DFT results

the gas-phase dissociative electron attachment e⁻ + TaClBr4 → TaBr4⁻ + Cl / B2GP-PLYP-D3(BJ)//ωB97X-D3(BJ) (remark: not checked against measurements) / thermochemical onset at 0 K: 1.69 eV
clean silicon (001) 2×1 surface with SB steps of the rebonded type, reaction SiHCl3(g) → SiCl3* + H* (dissociative adsorption) at the two atoms of the upper terrace's last dimer (bare Si and bare Si), slab model with a 4.73 nm² lateral cell / transition-state theory on HSE06-D3(BJ)//r2SCAN+rVV10 (remark: r2SCAN+rVV10 missed its lab check on barriers; the steps were kept buckled, though a level form with spins is lower in some methods) / log10(k/s⁻¹) from the adsorbed state at 800 °C: 10.0 / log10(k/s⁻¹) from the adsorbed state at 1000 °C: 10.3